DFT results

When a neutral Ga-on-Al antisite in CaGa2Al (space group Pnma) (32-atom cell, from the pure elements) is calculated with PET-OMAD-S (machine-learned potential), the formation energy E$_{f}$ is -0.11 eV.
When a neutral O interstitial in Ti5Si3N (space group P63/mcm) (36-atom cell, from the pure elements) is calculated with HSE06 (remark: doubtful: it includes the strain energy of another functional's geometry), the formation energy E$_{f}$ is -1.81 eV.
We ran HSE06 on a neutral bismuth-on-tellurium antisite defect (BiTe) (site 1 of 2) in Y$_{6}$Ge$_{2}$BiTe$_{3}$ (space group C2/m, No. 12) (36-atom simulation cell, with respect to the elemental phases) (remark: doubtful: it includes the strain energy of another functional's geometry) and found that its formation energy E$_{f}$ is 1.10 eV.
We ran r2SCAN on a neutral missing nickel atom (VNi) in MoNiB$_{2}$ (space group Pnma, No. 62) (32-atom simulation cell, with respect to the elemental phases) and found that its formation energy E$_{f}$ is 1.59 eV.
When a neutral interstitial carbon atom (C$_{\mathrm{i}}$) in LaIrCoP$_{2}$ (space group I$\bar{4}$m2, No. 119) (25-atom simulation cell, with respect to the elemental phases) is calculated with r2SCAN+SOC (remark: doubtful: it includes the strain energy of another functional's geometry), the formation energy E$_{f}$ is 0.44 eV.
When a neutral Si vacancy in LaIrCoSi2 (space group I-4m2) (25-atom cell, from the pure elements) is calculated with PBEsol, the formation energy E$_{f}$ is 3.53 eV.
When a neutral rhenium-on-niobium antisite defect (ReNb) (site 2 of 2) in Nb$_{2}$MoReSe$_{8}$ (space group Pmm2, No. 25) (24-atom simulation cell, with respect to the elemental phases) is calculated with MACE-MPA-0 (machine-learned potential) (remark: doubtful: it includes the strain energy of another functional's geometry), the formation energy E$_{f}$ is 1.61 eV.
When a neutral zinc interstitial (Zn$_{\mathrm{i}}$) in ZnNi$_{2}$Se$_{4}$ (space group I4$_{1}$/amd, No. 141) (28-atom simulation cell, with respect to the elemental phases) is calculated with PET-OMat-S (machine-learned potential) (remark: doubtful: a label or description may not fit the structure that was computed), the formation energy E$_{f}$ is -0.07 eV.